Relaxed structures from a DFT study of a free-standing (001) film of 6 cation layers cut from α-PbO2-type (Pbcn) SnO2; indexed on a 4.7 × 5.7 × 5.2 Å cell, 2×1 cell, with 3 HF taken up on each face per 54 Å² cell

They can include metastable forms, forms that only their symmetry keeps from distorting, and reference structures, such as a clean host or a free molecule. Many lattices were held, and may come from another functional. Learned potentials proposed many of the starting structures, and made any amorphous part.

A film (6 F, 6 H, 48 O and 24 Sn atoms), relaxed in r2SCAN+rVV10:
84
Lattice="9.4489 0 0 0 5.7302 0 0 0 30.4" pbc="T T F"
F 6.04 3.667 6.997
F 5.997 0.778 7.067
F 1.18 3.583 7.052
H 4.476 3 7.242
H 7.443 0.116 7.307
H 9.276 2.971 7.352
O 8.523 2.425 7.745
O 3.786 2.497 7.735
O 8.166 5.337 7.778
O 3.313 5.381 7.763
Sn 4.687 0.822 8.542
Sn 7.078 3.729 8.635
Sn 2.435 3.846 8.568
Sn 9.388 0.924 8.806
O 1.416 2.148 9.424
O 6.092 2.117 9.475
O 0.958 5.028 9.491
O 5.762 5.013 9.519
O 3.702 0.658 10.4
O 8.171 3.445 10.373
O 3.391 3.52 10.395
O 8.339 0.603 10.472
Sn 2.39 1.913 11.254
Sn 7.026 1.915 11.288
Sn 9.436 4.735 11.304
Sn 4.703 4.792 11.265
O 1.092 0.597 12.142
O 5.815 0.582 12.202
O 1.255 3.43 12.172
O 5.969 3.475 12.168
O 3.444 2.242 13.001
O 8.155 2.25 12.99
O 3.619 5.105 13.002
O 8.355 5.1 13.006
Sn 4.703 0.931 13.901
Sn 9.447 0.949 13.872
Sn 2.358 3.794 13.898
Sn 7.065 3.807 13.892
O 1.269 2.237 14.795
O 5.979 2.243 14.784
O 1.079 5.107 14.772
O 5.798 5.106 14.795
O 3.621 0.596 15.623
O 8.351 0.606 15.594
O 3.442 3.461 15.626
O 8.16 3.468 15.603
Sn 2.355 1.898 16.527
Sn 7.071 1.904 16.496
Sn 4.716 4.768 16.517
Sn 9.431 4.774 16.489
O 1.067 0.594 17.404
O 5.808 0.596 17.4
O 1.267 3.478 17.386
O 5.982 3.458 17.402
O 8.179 2.255 18.197
O 3.615 5.14 18.235
O 8.333 5.095 18.22
O 3.452 2.246 18.257
Sn 4.754 0.932 19.145
Sn 9.386 0.92 19.109
Sn 2.344 3.834 19.095
Sn 7.069 3.779 19.132
O 1.249 2.235 19.924
O 6.065 2.185 19.999
O 1.081 5.125 20.026
O 5.755 5.052 20.002
O 8.452 0.723 20.923
O 3.317 3.542 20.907
O 8.125 3.557 20.879
O 3.777 0.693 20.973
Sn 2.3 1.917 21.591
Sn 4.797 4.726 21.828
Sn 9.438 4.843 21.766
Sn 7.048 2.02 21.857
O 1.078 3.234 22.62
O 5.676 3.193 22.636
O 6.146 0.345 22.663
O 1.435 0.416 22.654
H 2.189 5.601 23.045
H 0.356 2.725 23.092
H 6.834 5.572 23.158
F 8.359 2.06 23.33
F 3.542 4.992 23.344
F 8.399 4.901 23.403

A film (6 F, 6 H, 48 O and 24 Sn atoms), relaxed in r2SCAN+rVV10:
84
Lattice="9.4489 0 0 0 5.7302 0 0 0 30.6" pbc="T T F"
F 5.764 0.817 7.012
F 1.172 0.727 7.069
F 5.804 3.657 7.081
H 7.325 0.148 7.259
H 4.36 2.994 7.324
H 2.524 0.117 7.369
O 3.637 2.485 7.796
O 8.488 2.526 7.778
O 3.278 5.302 7.761
O 8.015 5.374 7.75
Sn 4.724 0.875 8.65
Sn 9.367 0.992 8.587
Sn 7.115 3.698 8.557
Sn 2.414 3.801 8.825
O 0.937 5.025 9.444
O 1.396 2.175 9.509
O 6.038 2.16 9.536
O 5.709 4.994 9.492
O 3.632 0.593 10.391
O 8.408 0.666 10.413
O 8.098 3.534 10.417
O 3.464 3.481 10.492
Sn 2.368 1.883 11.322
Sn 7.096 1.938 11.283
Sn 4.776 4.796 11.306
Sn 9.41 4.787 11.274
O 1.097 0.579 12.185
O 5.831 0.622 12.194
O 1.263 3.472 12.162
O 5.982 3.46 12.22
O 3.448 2.239 13.03
O 8.18 2.258 13.016
O 3.649 5.123 13.014
O 8.354 5.122 13.017
Sn 4.734 0.945 13.923
Sn 9.445 0.951 13.907
Sn 2.362 3.818 13.895
Sn 7.09 3.812 13.918
O 1.278 2.252 14.798
O 5.998 2.252 14.819
O 1.09 5.118 14.791
O 5.818 5.117 14.822
O 3.643 0.612 15.643
O 8.357 0.611 15.628
O 3.453 3.483 15.627
O 8.178 3.468 15.629
Sn 2.37 1.92 16.527
Sn 7.085 1.916 16.536
Sn 0.003 4.773 16.507
Sn 4.726 4.778 16.543
O 1.09 0.605 17.397
O 5.817 0.609 17.441
O 1.284 3.482 17.403
O 5.997 3.477 17.441
O 8.175 2.258 18.244
O 8.343 5.109 18.223
O 3.465 2.262 18.267
O 3.625 5.14 18.266
Sn 9.43 0.917 19.103
Sn 2.354 3.825 19.134
Sn 4.747 0.953 19.165
Sn 7.092 3.816 19.171
O 1.246 2.251 19.936
O 1.089 5.119 20.02
O 6.031 2.24 20.059
O 5.738 5.06 20.05
O 8.43 0.674 20.868
O 8.149 3.582 20.918
O 3.745 0.734 20.974
O 3.304 3.515 20.977
Sn 2.201 1.882 21.666
Sn 7.153 1.967 21.774
Sn 4.676 4.824 21.823
Sn 0.072 4.904 21.853
O 6.12 0.396 22.63
O 5.733 3.225 22.625
O 1.335 0.479 22.664
O 1.043 3.266 22.694
H 6.839 5.61 23.081
H 0.35 2.753 23.18
F 8.227 2.092 23.403
F 8.264 4.914 23.372
F 3.774 4.844 23.519
H 5.79 3.296 23.588

A film (6 F, 6 H, 48 O and 24 Sn atoms), relaxed in r2SCAN+rVV10:
84
Lattice="9.4489 0 0 0 5.7302 0 0 0 30.7" pbc="T T F"
H 3.416 5.308 6.985
F 1.407 3.759 7.054
F 5.861 0.78 7.17
F 5.898 3.689 7.204
H 7.436 0.116 7.392
H 4.47 2.99 7.491
O 8.417 2.391 7.909
O 3.751 2.474 7.943
O 8.127 5.334 7.88
O 3.366 5.375 7.949
Sn 7.155 3.697 8.722
Sn 2.309 3.776 8.75
Sn 4.787 0.903 8.798
Sn 9.283 0.989 8.909
O 1.379 2.135 9.597
O 0.937 5.084 9.596
O 6.061 2.196 9.705
O 5.784 5.02 9.655
O 3.666 0.631 10.513
O 3.372 3.541 10.522
O 8.326 0.616 10.635
O 8.17 3.478 10.552
Sn 2.382 1.917 11.405
Sn 4.726 4.785 11.401
Sn 9.436 4.771 11.439
Sn 7.06 1.949 11.468
O 1.098 0.609 12.297
O 5.808 0.609 12.334
O 1.262 3.457 12.307
O 5.972 3.489 12.347
O 3.453 2.252 13.133
O 3.633 5.118 13.134
O 8.169 2.27 13.169
O 8.363 5.12 13.164
Sn 4.717 0.944 14.046
Sn 0.005 0.958 14.032
Sn 2.368 3.812 14.03
Sn 7.077 3.83 14.06
O 1.283 2.254 14.931
O 5.986 2.256 14.945
O 1.093 5.119 14.918
O 5.808 5.127 14.958
O 3.634 0.612 15.77
O 8.36 0.617 15.754
O 3.455 3.48 15.76
O 8.17 3.476 15.763
Sn 0.001 4.778 16.633
Sn 2.368 1.921 16.662
Sn 7.079 1.917 16.659
Sn 4.72 4.782 16.677
O 1.087 0.606 17.527
O 1.281 3.485 17.531
O 5.812 0.612 17.57
O 5.992 3.478 17.57
O 8.34 5.11 18.349
O 3.462 2.265 18.398
O 8.169 2.257 18.37
O 3.619 5.144 18.396
Sn 9.423 0.919 19.231
Sn 4.744 0.955 19.295
Sn 2.349 3.828 19.264
Sn 7.09 3.817 19.296
O 1.241 2.252 20.063
O 1.084 5.122 20.148
O 6.027 2.242 20.188
O 5.735 5.061 20.177
O 8.425 0.675 20.995
O 8.146 3.582 21.044
O 3.741 0.734 21.102
O 3.3 3.515 21.104
Sn 2.197 1.881 21.792
Sn 7.15 1.968 21.9
Sn 4.673 4.824 21.949
Sn 0.068 4.904 21.978
O 6.114 0.398 22.756
O 1.33 0.479 22.792
O 5.73 3.226 22.751
O 1.041 3.267 22.819
H 6.832 5.612 23.208
H 0.349 2.755 23.307
F 8.224 2.091 23.529
F 8.26 4.913 23.496
F 3.769 4.841 23.644
H 5.781 3.294 23.715
